DFT results

amorphous InGaZnO₄ with a low mass density of 4.75 g cm⁻³, Ga atom (with a share of the trapped electrons; neighbours O at 1.82, 1.85 and 1.88 Å; nearest metal In at 2.65 Å; 1.9 Å from the defect) at an O vacancy holding one H (charge -1; as H on metal; the missing O was bonded to 2 In and 1 Ga; nearest metals Ga at 1.9 Å, In at 2.0 Å, In at 2.2 Å, Zn at 3.3 Å and Zn at 3.4 Å) by LAK ΔSCF on r2SCAN geometries (remark: not checked against measurements; a learned potential made the glass; the structure isn't a minimum in HSE06; metals trap two of the electrons, and in HSE06 such forms are almost never as stable as charge +1; without the cell's charged background, about 0.2 eV higher per unit of positive charge) -> ΔEB(Ga 2p) with respect to the pristine-film Ga average -0.73 eV
N on O's site with added F near the interface of amorphous Al2O3 on amorphous InGaZnO4, 6.5 Å into the amorphous InGaZnO4 from interface 1 by HSE06 (remark: one site in one model) -> total spin magnetic moment (q = -1) 1 μ_B, highest Hirshfeld atomic spin density, on N, q = -1 0.69 μ_B
amorphous In-Ga-Zn-O (In:Ga:Zn = 2:2:1), Zn atom (bonded to 4 O; 2.50 Å from the defect) at interstitial H (charge -1; as a hydroxyl; nearest metals Zn at 2.5 Å, In at 2.7 Å, Zn at 2.7 Å, In at 3.0 Å and Ga at 3.1 Å) by r2SCAN (remark: such values missed their lab check; a learned potential made the glass; metals trap two of the electrons, and in HSE06 such forms are almost never as stable as charge +1) -> ⁶⁷Zn quadrupolar coupling constant C_Q -13.1 MHz, quadrupolar asymmetry parameter ηQ 0.75
lone Mg adatom on a suspended h-BN sheet, one layer thick, with a tetravacancy of one N and its three neighbours, its 6 edge atoms each saturated with one H by RPBE on r2SCAN+rVV10 geometries (remark: the same calculation in r2SCAN+rVV10 missed its lab check) -> binding strength at the deepest site, measured from the isolated atom (positive if bound) -0.04 eV, saddle-point energy for permeation relative to the free atom 2.05 eV, relative energy of the deepest site (zero: adatom on pristine sheet) -0.01 eV, ΔETS for passing through the sheet (ref. adatom on pristine sheet) 2.00 eV
amorphous In-Ga-Zn-O (In:Ga:Zn = 3:1:1), O atom (neighbours In at 2.11 Å (which has 5 O), In at 2.14 Å (6 O), In at 2.18 Å (6 O), In at 2.31 Å (4 O); 2.59 Å from the defect) at an O vacancy (charge 0; the missing O was bonded to 4 In; nearest metals In at 1.9 Å, In at 2.0 Å, In at 2.6 Å, In at 2.6 Å and In at 3.6 Å) by r2SCAN with half a core hole (remark: such values missed their lab check; a learned potential made the glass) -> E_onset(with defect) − E_onset(without defect) for the same atom's O K-edge absorption -0.14 eV, change in oxygen K-edge X-ray absorption centroid energy from that of the same atom without the defect -0.02 eV
Si(OSiH₃)₃-CH₃ + H₂SO₅ reaction in water (Si–C bond oxidation, low-k OSG cluster model), 3 further explicit waters, etchant at 1 mol/L, its parts already together, multistep oxidation by ωB97M-V/C-PCM//B3LYP-D4 (remark: this method missed its lab check; the change with temperature is unreliable; probably too high, as this functional overestimates saddles with a long O-O bond) -> decadic logarithm of the Eyring–Polanyi rate per bond in s⁻¹ at 80 °C with the pre-formed etchant complex at 1 mol dm⁻³ -14.3, decadic logarithm of the Eyring–Polanyi rate per bond in s⁻¹ at 130 °C with the pre-formed etchant complex at 1 mol dm⁻³ -12.2
monoclinic ZrO₂ (P2₁/c), N_{O}-Hᵢ, charge 0, at a 3-fold site of O, C1 symmetry, local vibrational mode: the highest of 2, mainly a stretch of N-H by r2SCAN -> Δω_harm (H→D at the defect) -917.7 1/cm, harmonic H/D frequency ratio with the defect's H replaced by D 1.372, change in harmonic vibrational frequency on ¹⁵N labelling of the ¹⁴N atom of the defect -6.8 1/cm
magnesium- and titanium-codoped wurtzite AlN, with 16.7% and 16.7% of cation sites occupied, respectively, (0001) film at -2% biaxial strain, one quasi-random Al32Mg8Ti8N48 cell, single domain by r2SCAN+rVV10 (remark: not checked against measurements) -> e33 1.34 C/m², e31 -0.68 C/m², e15 -0.37 C/m², effective thin-film piezoelectric coefficient e31,f -1.20 C/m²
tantalum substituting for molybdenum next to one hydrogen adatom in free-standing monolayer 2H-MoS₂ by r2SCAN+rVV10 (remark: the same atoms are lower as another defect; not checked against measurements) -> E_bind for neutral defects (> 0 is attractive) 1.45 eV
OsHfSi (P6̄2m) by RPBE (remark: not checked against measurements; the lattice has imaginary phonons at 295 K in one or more functionals) -> total Fermi surface area, summed over both spins 20.3 Å⁻², ⟨vF⟩ 5.30 ×10⁵ m/s, Fermi-level DOS per atom 0.430 states/(eV atom)
free-standing (1̄11) slab of monoclinic (P21/c) ZrO₂ with 6 cation layers, bare, doped with 2 La for Zr and 1 O vacancy per 44 Å² cell, dopants in the outermost cation layer by PBEsol on r2SCAN+rVV10 geometries (remark: not checked against measurements) -> reaction energy for La doping that consumes hexagonal La₂O₃ and yields monoclinic ZrO₂ -0.524 eV per La, change in vacuum-level discontinuity on dopant incorporation (surface near the dopants minus remote surface) -1.45 eV
O/NiSi(010) (atomic adlayer, Ni/Si-terminated surface, b < a < c), 1.16 nm² cell by RPBE//rev-vdW-DF2 (remark: not checked against measurements) -> mean energy of formation per adsorbate from O₂(g) at 0.9 per nm² -3.25 eV, mean energy of formation per adsorbate from O₂(g) at 3.5 per nm² -3.24 eV
gas-phase reaction W(NtBu)2(OiPr)2 → W(NtBu)2(OiPr) + OiPr by a collision-limit estimate on ωB97M(2)//PBE0-D3(BJ) (remark: not checked against measurements) -> maximum possible log10 k∞ at 200 °C, k∞ in s⁻¹ -27.0, maximum possible log10 k∞ at 300 °C, k∞ in s⁻¹ -18.6, maximum possible log10 k∞ at 400 °C, k∞ in s⁻¹ -12.6
CoAl (Pm-3m), free-standing 3.02 nm thick (111) film, 37 atomic layers, both faces Al-terminated, 300 K, current along [10-1] by RPBE on rescaled PBEsol geometries (remark: not checked against measurements) -> ballistic conductance per unit width 15.8 G₀/nm, ballistic conductance per unit area 0.399 ×10¹⁵ S/m², Sharvin conductance per unit area relative to the bulk value 0.953, electrical conductivity normalized to the bulk value for the same constant relaxation time 0.703
HI adsorbate on the clean (111) surface of iridium, coverage 0.98 per nm², intact by RPBE (remark: the same calculation in r2SCAN+rVV10 missed its lab check; at best metastable, as a reacted form is lower in r2SCAN+rVV10) -> Ead (negative values indicate attraction to the surface) -0.09 eV
gaseous ZnCl2 in the saturated vapor over solid ZnCl2, layered structure, space group P42/nmc, 2 formula units per primitive cell by r2SCAN-D4//rev-vdW-DF2 (remark: the same calculation in rev-vdW-DF2 missed its lab check on differences between like compounds; melting and decomposition are ignored) -> vapour-phase mole fraction at the temperature where the vapour pressure reaches 1 Torr 0.98
a Si vacancy near the interface of SiO2 on 4H-SiC(11-20), 5.3 Å into the 4H-SiC from interface 2, at a site bonded to 4 C by HSE06 (remark: one site in one model; this method missed its lab check) -> U_eff (q = -2) 0.46 eV, U_eff (q = -3) 0.46 eV
hydroxylated α-Al2O3(0001), with 15.3 bridging OH per nm², band of the O-H stretch of OH bonded to two Al (the higher in wavenumber of 2 such; one mode per cell) at the reacting site before the step O-H* + SiH3(NSi2H6) → O-SiH3* + disilazane, 1.4 nm² cell by PBEsol -> average interatomic distance in the bonds that stretch 0.968 Å
the gas-phase dissociation InMe2(nBu) → InMe(nBu) + CH3 by PBE0-D3(BJ)//ωB97X-D3(BJ) (remark: not checked against measurements) -> bond dissociation energy D_0 2.61 eV
gaseous MoEtCl3, name: trichloro(ethyl)molybdenum by r2SCAN-D4//ωB97X-D3(BJ) (remark: the singlet is spin-contaminated, so the true gap is probably about twice this) -> singlet–triplet electronic energy gap (ES − ET) 0.43 eV
gaseous Te(SiMe3), name: (trimethylsilyl)tellurium by ωB97M-V without VV10//ωB97X-D3(BJ) -> dipole moment μ 1.97 D
a free-standing (101) film of 8 cation layers cut from polar orthorhombic (Pca21) Hf0.5Zr0.5O2, polar axis c, Hf and Zr in alternate planes, at -1.5% biaxial strain, bare, faces named by its polarization as cut by r2SCAN+rVV10 (remark: not checked against measurements; the film left that phase as it relaxed, and what it became depends on the search) -> mean metal–ligand bond distance ⟨d⟩ in metal layer 7 numbered from the positive polar face 2.089 Å, mean metal–ligand bond distance ⟨d⟩ in metal layer 8 numbered from the positive polar face 2.071 Å
Si(100)-(2×1):H (one H per dimer atom), reaction Si-H* + Si2Cl6 → Si-Cl* + SiH(SiCl3)Cl2 (ligand's swap with surface hydrogen; SiCl3 = trichlorosilyl), 1.18 nm² cell by r2SCAN+rVV10 (remark: so low a frequency is only rough) -> lower bound on the magnitude of the unstable-mode frequency at the transition state 145 1/cm
amorphous HfO₂ with 6.7×10¹⁴ OH/cm², reaction O-H* + Ru(tmm)(CO)3 → O-Ru(CO)3(tmm·H)* (Ru(tmm)(CO)3 = tricarbonyl(trimethylenemethane)ruthenium) at a full inhibitor layer of butanethiol (bound by BuSH + OH* → C4H9S* + H2O; 3.3 per nm²), 1.19 nm² cell, gas at 10 Pa by transition-state theory on ωB97M-V//r2SCAN+rVV10 (remark: not checked against measurements; from a constrained structure, not a true saddle; one patch of a glass that a learned potential made; the true top may be higher; with estimated vibrations) -> log10 of the surface reaction rate constant relative to the adsorbed state, k in s⁻¹, T = 250 °C -13.9